Simulation summary

Task: estimate the r²SCAN+rVV10 result for breithauptite (NiSb) (space group P63/mmc).
Answer: net magnetic moment 0.00 μB per atom

Q: What does hybrid DFT (HSE06) give for CdGa4Sb4Se (space group R3m)?
A: The net magnetic moment is 0.00 μB per atom.

Task: estimate the DFT (r2SCAN) result for C₄ScTi₂V (space group #65).
Answer: net magnetic moment 0.00 μB per atom

Task: estimate the r²SCAN+U+rVV10 result for O₉V₄Zn₂ (space group #2).
Answer: net magnetic moment 0.40 μB per atom